First-principles data

scheelite-type strontium molybdate(VI); r²SCAN; net magnetization: 0.00 μ_B/atom
Al4TiO8 (space group C2/m, #12); derived from r2SCAN and from AFQMC on cohesion (with the RPA's size correction); E_coh/V (AFQMC): 0.634 eV/Å³
Ba3VO6 (space group Cmc2_1, #36); r2SCAN+U; formation energy from the elements: -2.80 eV atom⁻¹
La2CoSi (space group R3m); r2SCAN+DMFT at 600 K with a fixed double counting, paramagnetic; paramagnetic DMFT band gap: 0.0 eV; DMFT mass enhancement 1/Z: 1.08; Sommerfeld constant per formula unit calculated within DMFT: 10.6 mJ/(mol K²); highest DMFT-calculated instantaneous local moment along the quantization axis: 1.39 μB; DMFT long-time local moment along one axis in the paramagnetic state, maximum over sites: 0.11 μB
VPt4(121) surface (space group I4/m, #87); r²SCAN; surface energy γ: 1.73 J/m²
LaCuAl3 (space group I4mm); r²SCAN; formation energy from the elements: -0.51 eV atom⁻¹
NiAs-type scandium monotelluride; r²SCAN; net magnetization: 0.00 μ_B/atom
strontium orthoborate(10-14) surface (space group R-3c, #167); r²SCAN; surface energy γ: 0.75 J/m²
CrRh3 (space group Pm-3m); r²SCAN; formation energy from the elements: -0.15 eV atom⁻¹
Rb6Au2Se(001) surface (space group Immm, #71); r2SCAN+rVV10; surface energy γ: 0.22 J/m²
SrCaYRuO6(11-1) surface (space group Pc, #7); r²SCAN; surface energy γ: 1.21 J/m²
Sr2Fe2Ge2N (space group C2/m, #12); r²SCAN; shear modulus μ: 39 GPa; Young's modulus (Y): 95 GPa
MoSi2-type OsAl2; r²SCAN; net magnetization: 0.00 μ_B/atom
Cd3Ga2Se6 (space group R3, #146); HSE; calculated lowest direct bandgap: 1.86 eV; calculated band gap including spin-orbit coupling: 1.72 eV
double perovskite Ba2ZnMoO6; AFQMC on cohesion (with the RPA's size correction); auxiliary-field QMC cohesive energy E_coh: 5.39 eV atom⁻¹; relative correlation contribution to the cohesive energy: 48 %
Nb4VO12 (space group P1, #1); r2SCAN+U; V/N: 12.6 Å³ per atom